Calculated properties

formula & space group & method & result \\
\hline
W3Pd & Pm-3n & mBEEF & density of states within about 0.2 eV of the Fermi level 0.874 states/eV per atom \\
LaZnGa & Imm2 & GGA-PBEsol & bulk modulus 62 GPa \\